Compound; Space group; System; Functional; Remark; Reciprocal of the direction-averaged inverse hole effective mass [m_0]; experiment
BiNbO₆Pb₂; Pmm2, No. 25; -; MS2; doubtful; 1.538; -
trigonal tellurium; -; +1% biaxial strain in the (0001) plane, other dimensions held; r²SCAN; -; 0.306; unstrained Te (P3121): hole mass 0.19 m_e (density-of-states)
Al₃As₂Sb; I4̄m2, No. 119; -; r²SCAN; -; 0.241; -
HfO₅W; Pm, No. 6; -; GGA-PBEsol; -; 2.154; -